We ran HSE06-D3(BJ)//r²SCAN+rVV10 on the reaction O-H* + MoO2Cl2 → O-MoO2Cl* + HCl (first ligand exchange) on hydroxylated (-111) surface of monoclinic ZrO2, bearing 4.5 bridging OH groups per square nanometre (1.33 nm² cell) (remark: not checked against measurements) and found that its adsorption energy before reaction (negative if bound) is -2.81 eV, its reaction energy (from the separated reactants to the separated products) is -2.13 eV, its reaction energy (from the separated reactants to the adsorbed products, before desorption) is -2.55 eV and its desorption energy of the gaseous product is 0.43 eV. When a surface O atom (bonded to Si, and to B of the adsorbate; 0.4 Å below the adsorbate-free surface's top heavy atom) beside the adsorbed product of the step O-H* + BCl3 → O-BCl2* + HCl on a-SiO2 with OH coverage of 4.1 nm⁻² (coverage 0.69 per nm²) is calculated with HSE06 ΔSCF on r²SCAN+rVV10 geometries (remark: its lab check passed, but had no case like this; one small patch, and a learned potential made the glass; the surface is metastable, as it has a lower form; the product may have lower forms), the core-level O 1s binding energy (from the vacuum level of the adsorbate-free surface, calibrated to one measured line) is 538.88 eV and the core-level O 1s binding-energy shift (relative to the substrate's own line) is 0.71 eV. When the point defect Si_Al in B2 nickel monoaluminide (No. 221) is calculated with DFT (r2SCAN) (remark: not checked against measurements), the isotropic principal value of the elastic dipole (positive if it expands the crystal) is -2.3 eV. We ran transition-state theory on rev-vdW-DF2//r²SCAN+rVV10 on the reaction [C6H6N]* + Mo(C6H6)2 → [C6H6N]Mo(C6H6)* + C6H6 at a full inhibitor layer of aniline (bound by aniline → C6H6N* + ½ H2; 4.5 per nm²), less one molecule per cell, on TiN(100) (clean surface) (1.78 nm² cell, gas at 10 Pa) (remark: not checked against measurements; a structure isn't fully relaxed; an unconfirmed saddle; other bonds change too; with estimated vibrations) and found that its log10 of the net rate per site in s⁻¹, ignoring competing reactions (150 °C) is -15.8, its log10 of the net rate per site in s⁻¹, ignoring competing reactions (250 °C) is -12.7 and its log10 of the net rate per site in s⁻¹, ignoring competing reactions (350 °C) is -10.6. When the gas-phase reaction e + VBr4 → VBr3 + Br⁺ + 2e is calculated with B2GP-PLYP-D3(BJ)//ωB97X-D3(BJ) (remark: not checked against measurements; an electronic state is unsure), the thermochemical threshold energy at 0 K is 14.73 eV. We ran r²SCAN on r²SCAN+rVV10 geometries on a free-standing HfO2 slab (parent phase: monoclinic P21/c, orientation: (001), cation layers: 6) (2×1 cell, bare, doped with 2 N for O and 1 O vacancy per 53 Å² cell, dopants in the second cation layer) (remark: the same calculation in r2SCAN+rVV10 missed its lab check) and found that its segregation energy from the film's middle (negative if favorable) is -0.01 eV per N. We ran r²SCAN+rVV10 on polar orthorhombic (Pca21) HfO2 with Mg on 3.12% of the cation sites and compensating vacancies on 1.56% of the O sites ((111) film at +3% biaxial strain, one quasi-random Hf31MgO63 cell, uniform polarization reversal with oxygen crossing the cation planes, through Pbcm) and found that its volume per cation site (at the transition state) is 33.74 Å³ and its computed band gap (at the transition state) is 4.08 eV. We ran r²SCAN+rVV10 on one Xe atom in hybrid organosilica glass (SiCOH) with CH2 substituted for one in four bridging oxygens (simulation cell Si32C16O48H32) (at one cell's lowest site, centred 3.41 Å from the nearest atom of the undisturbed glass, closest contact Xe to H 3.42 Å, at rest) (remark: the glass is a bond-switching model) and found that its harmonic wavenumber of the guest with the glass held still (highest mode) is 30 cm-1, its harmonic wavenumber of the guest with the glass held still (2nd highest mode) is 20 cm-1 and its harmonic wavenumber of the guest with the glass held still (3rd highest mode) is 10 cm-1. When polar orthorhombic (Pca21) Hf0.5Zr0.5O2 with Gd on 12.5% of the cation sites, Ti on 6.25% of the cation sites and compensating vacancies on 3.12% of the O sites (stress-free, one quasi-random Hf13Zr13Gd4Ti2O62 cell, uniform polarization reversal with oxygen crossing the cation planes, through Pbcm) is calculated with DFT-LDA (remark: the same calculation in r2SCAN+rVV10 missed its lab check; the polar phase is strongly distorted; real films switch at far lower fields), the intrinsic coercive field from the path's steepest slope (forward) is 17.3 MV/cm and the intrinsic coercive field from the path's steepest slope (backward) is 22.8 MV/cm. We ran r²SCAN+rVV10 on the reaction N-H* + MoO2Br2 → N-MoO2Br* + HBr at a full inhibitor layer of acetic acid (bound by AcOH + NH2* → C2H3O2* + NH3; 4.3 per nm²), less one molecule per cell, on amorphous Si3N4 film surface with NH2 and NH site densities of 4.3 and 4.3 nm⁻², respectively (1.16 nm² cell) (remark: one patch of a glass that a learned potential made; the slab has a lower form) and found that its reacting Mo-N distance at the transition state is 2.00 Å, its reacting N-H distance at the transition state is 1.59 Å, its reacting Mo-Br distance at the transition state is 3.39 Å and its reacting H-Br distance at the transition state is 1.55 Å. We ran DFT-LDA on wurtzite GaN with Lu on 16.7% of the cation sites ((0001) film at +1% biaxial strain, one quasi-random Ga40Lu8N48 cell) (remark: not checked against measurements) and found that its electromechanical coupling kt² is 7.1 %. We ran DFT (r2SCAN) on a free-standing 4.95 nm thick (111) film of cubic scandium trialuminide (Al3Sc) (No. 221) (21 atomic layers, 300 K, current along [1-21]) (remark: not checked against measurements) and found that its ballistic conductance per width (Fermi level shifted by -0.2 eV) is 27.3 G₀/nm, its ballistic conductance per width (Fermi level shifted by -0.1 eV) is 25.8 G₀/nm, its ballistic conductance per width (Fermi level shifted by +0.1 eV) is 24.5 G₀/nm and its ballistic conductance per width (Fermi level shifted by +0.2 eV) is 23.2 G₀/nm. We ran ωB97M-V//ωB97X-D3(BJ) on the gas-phase ion-pair formation e⁻ + TiF4(NMe3) → TiF3(NMe3)⁺ + F⁻ + e⁻ (remark: not checked against measurements) and found that its thermochemical threshold energy at 0 K is 8.73 eV. We ran DFT (r2SCAN) on an O atom (bonded to 1 In and 2 Zn; 3.54 Å from the defect) at an O vacancy holding one H (charge -1; as H on metal; the missing O was bonded to 2 In and 1 Zn; nearest metals In at 1.4 Å, In at 2.4 Å, Zn at 2.6 Å, Ga at 3.1 Å and In at 3.7 Å) in low-density a-InGaZnO4 model with ρ = 4.75 g·cm⁻³ (remark: such values missed their lab check; a learned potential made the glass; metals trap two of the electrons, and in HSE06 such forms are almost never as stable as charge +1) and found that its quadrupole coupling C_Q of ¹⁷O is -4.55 MHz and its field-gradient asymmetry η is 0.74. We ran r²SCAN-D4//PBE0-D3(BJ) on the gas-phase reaction [B(NEtMe)3]2 → 2 B(NEtMe)3 (remark: not checked against measurements; a species has a lower, rearranged form; the dimer is a loose pair) and found that its dissociation enthalpy at 298 K is 25.8 kJ/mol. When dissociative electron attachment to gas-phase GaClI2 yielding GaClI⁻ + I is calculated with r²SCAN-D4//ωB97X-D3(BJ) (remark: not checked against measurements), the thermochemical threshold energy at 0 K is -0.20 eV.